At the RPBE level, the (111) surface of NiSi2 (space group Fm-3m) (remark: on (111), O next to Si, H to Ni) shows a dissociative adsorption barrier of gas-phase H$_2$O (RPBE) of 0.60 eV and a DFT-RPBE transition state energy for dissociative chemisorption of H$_2$O of 0.598 eV.
According to a calculation of effective masses (r²SCAN on HSE06's structure, without spin-orbit coupling), AlCdCuTe$_3$ (space group #20) has a m*$_e$ along the lightest axis of 0.13 m0, an electron effective mass in the heaviest direction of 0.14 m0, a DOS effective mass of electrons m$_{de}$ of 0.13 m0, an interband spacing to the next-higher band at the electron band edge of 0.67 eV, a smallest splitting between the lowest and next conduction bands near the conduction band minimum of 0.58 eV and a splitting between the spin-up and spin-down conduction band minima of 0.00 eV.
According to r²SCAN+U, iron(II) pyroborate (space group #2) has a shear elastic modulus of 42 GPa and a Young's modulus (Y) of 115 GPa.
At the DFT-r2SCAN level, ZrSc$_7$N$_8$ (space group #225) shows a ΔE$_f$ of -2.18 eV/atom.
According to DFT-r2SCAN, Pd$_4$Co$_3$ (space group #139) has a ρ of 10.73 g/cc, a decomposition energy (negative if stable) of 21 meV per atom, an E$_{coh}$ per atom of 4.37 eV/atom and a density of states at the Fermi level of 0.88 per eV per atom.
At the DFT-r2SCAN level, Al$_3$Nb$_5$C (space group #193) shows a compression modulus of 176 GPa.
At the r²SCAN, against HSE06's band edges level, Mg$_\text{i}$ in Zn$_4$SeS$_3$ (space group #160) shows a donor ionization energy ΔE$_D$ from the conduction band edge of 0.66 eV and a depth ΔE of the deepest defect level from the closer of E$_c$ and E$_v$ of 0.66 eV.
According to DFT-HSE06, Zn$_3$Te$_2$Se (space group #44) has a theoretical band gap of 2.06 eV.